According to vdW-DF-C09, the HfZr2TiN2(010) surface (Amm2, no. 38) (film 3.8 angstroms in thickness) has a DOS near EF (about ±0.2 eV) of 0.951 states/eV per atom.
At the DFT (PBEsol) level, Ga2Al2As3P (Pm, no. 6) shows an a-axis lattice constant of 6.520 angstrom, a b lattice parameter of 3.965 angstrom, a unit cell dimension c of 6.853 angstrom and an angle β between the conventional lattice vectors a and c of 90.03 °.
At the DFT (r2SCAN) level, a neutral Al antisite on the Sc site (AlSc) (site 1 of 2) in Sc2AlN3 (C2/m, no. 12) (24-atom supercell, referenced to the pure elements) (remark: doubtful: it includes the strain energy of another functional's geometry) shows an E_f of 1.34 eV.
According to DFT (PBEsol), a Ga-for-Si substitution (GaSi) (next to 3 C and 1 Ge) in Si3CGe2 (P3m1, no. 156) ((0001) biaxial strain ε∥ = +2.25% (ordered-cell indexing), 8.33% Ga) has a DOS near EF (about ±0.4 eV) of 0.123 states/eV per atom.
At the DFT-LDA level, eta2-AlCu shows an a-axis lattice constant of 11.85 angstrom, a b lattice parameter of 4.026 angstrom, a unit cell dimension c of 6.781 angstrom and an angle β between the conventional lattice vectors a and c of 124.9 °.
At the DFT (PBEsol) level, a S-for-Br substitution (SBr) in YBi2O4Br (P4/mmm, no. 123) (substituted fraction x = 1/4) shows an a-axis lattice constant of 3.851 angstrom, a unit cell dimension c of 8.956 angstrom, an average bond length at the dopant site (20 nearest neighbors) of 3.578 angstrom and a change in average atomic volume of -2.171 %.
According to DFT (PBE), a neutral Ti vacancy (next to 8 Al and 4 Co) in Ti2Co3Al3 (P-4m2) (32-atom cell) has a DOS near EF (about ±0.4 eV) of 0.899 states/eV per atom.
According to DFT (PBE), In substituting for Sn in rock-salt SnSe (Fm-3m) (1 in 16) has an a-axis lattice constant of 6.059 angstrom, an average bond length at the dopant site (6 nearest neighbors) of 3.036 angstrom and a change in average atomic volume of -0.355 %.